ordered In0.5Ga0.5Sb [C222, No. 21]
functional: HSE06
density of electronic states g(E) within roughly 0.4 eV on either side of the Fermi level: 0.367 states/eV per atom